{"compound": "Cs2Rb2BaSrTh2O8", "space_group": "C2/m", "method": "HSE", "computed band gap including spin-orbit coupling [eV]": 3.74}
{"compound": "CuIn15O24", "space_group": "R-3", "method": "r²SCAN", "modulus of elasticity in shear [GPa]": 65, "Young's modulus [GPa]": 173}
{"compound": "Sn(AsF6)2", "space_group": "P213", "method": "r²SCAN", "magnetic moment per atom [μB per atom]": 0.00}
{"compound": "Mg6HfO8", "space_group": "Fm-3m", "method": "r²SCAN", "ρ_calc [g/cc]": 4.78, "formation energy with respect to competing phases [meV atom⁻¹]": 120, "E_coh [eV atom⁻¹]": 5.64}
{"compound": "BaTe3O9", "space_group": "Pnma", "method": "HSE", "V/N [Å^3/atom]": 15.8}
{"compound": "CaNdNiTaO6", "space_group": "Pc", "method": "PBE0", "formation energy [eV atom⁻¹]": -2.95}
{"compound": "CaNbGa4S", "space_group": "P4/nmm", "method": "r²SCAN", "ρ_calc [g/cc]": 5.66, "formation energy with respect to competing phases [meV atom⁻¹]": 185, "E_coh [eV atom⁻¹]": 3.98, "Fermi-level density of states [per eV per atom]": 0.23}
{"compound": "Ca4HfO6", "space_group": "R-3c", "system": "no spin", "method": "r²SCAN+U+rVV10", "computed Eg [eV]": 4.31}
{"compound": "FeGa2S4", "space_group": "I-4", "method": "r²SCAN", "bulk modulus K [GPa]": 48}
{"compound": "BaZn2B3As2N3", "space_group": "P321", "method": "HSE", "computed direct band gap [eV]": 1.34, "computed band gap including spin-orbit coupling [eV]": 1.24}
{"compound": "Zn12Sn5Si7N24(101) slab", "space_group": "C2", "method": "r²SCAN", "surface energy per unit area [J m-2]": 2.10}
{"compound": "Sc4VC4Br", "space_group": "R-3m", "method": "r²SCAN", "V/N [Å^3/atom]": 13.4}
{"compound": "Rb2(SH)(SeH)", "space_group": "Pm", "method": "HSE", "magnetic moment per atom [μB per atom]": 0.00}
{"compound": "half-Heusler ScPtSb", "space_group": "F-43m", "system": "(110) surface", "method": "HSE06, as a correction to r²SCAN", "IP_HSE06 [eV]": 4.06, "EA (HSE06) [eV]": 3.12}
{"compound": "Ti6TaPd9", "space_group": "P4/mmm", "method": "r²SCAN", "computed Eg [eV]": 0.00}
{"compound": "ordered Sr0.5Ca0.5Te0.5Se0.5", "space_group": "R3m", "method": "r²SCAN+rVV10", "formation energy with respect to competing phases [meV atom⁻¹]": 55}